Simulation summary

ωB97X-D3(BJ) gives the reaction of Pt(CH3)2(CO)2 with CH3CH2OH to form Pt(CH3CH2O)(CH3)(CO)2 and CH4 in the gas phase a newly formed Pt–O bond distance in product 1 of 1.97 Å, a MBO of the newly formed Pt–O bond in product 1 of 0.71, a Hirshfeld charge of Pt in the first product of 0.33 e, a H-C bond length in the second product (bond formed by the reaction) of 1.10 Å and a BO_Mayer(H–C) of the new bond in product 2 of 1.00.